DFT results

Ca3MgO (Pm-3m) / DFT (PBEsol) / B_0: 44 GPa
Mn₂FeCo₄Ni₅ (Pmm2), -1.5% biaxial strain in the (001) plane / MACE-MPA-0 (machine-learned potential) / average volume per atom: 11.2 A^3/atom